Formula, Space group, System, Theory, Remark, Result
Hf2MoZn2 (100) surface, Cmmm, film 3.6 angstroms in thickness, PET-MAD-S 1.6 (machine-learned potential), -, γ_surf 1.99 J m-2
Ca3F2Sn, Cmcm, "Ca-site Cd (4-fold site), 1 out of 12", PBEsol, -, substitution energy 2.44 eV
Au4Nb (10-11) surface, R-3m, film 10.0 angstroms in thickness, LDA, -, "near-Fermi-level density of states (DOS, window half-width ≈ 0.2 eV) 0.406 states/eV per atom"
Al4Co2Ir, R-3m, "neutral Co-on-Ir antisite, 28-atom supercell, referenced to the pure elements", HSE06, doubtful: it includes the strain energy of another functional's geometry, formation enthalpy 1.69 eV
ClI2Zr, Amm2, "I-site Br (site 2 of 3), 1 out of 16", vdW-DF2, -, substitution energy -0.53 eV
F8SiSr2 (001) surface, C2/m, film 4.4 angstroms in thickness, vdW-DF3-opt2, -, EA 2.09 eV
HfPt2Se8Sn, P-1, -, rev-vdW-DF2, -, "near-Fermi-level density of states (DOS, window half-width ≈ 0.4 eV) 0.199 states/eV per atom"
HfS6Zr2, R-3, -, HSE06+D3(BJ), -, theoretical width of the largest electronic gap close to EF 1.726 eV; theoretical energy of the lowest unoccupied state relative to the highest occupied state 1.726 eV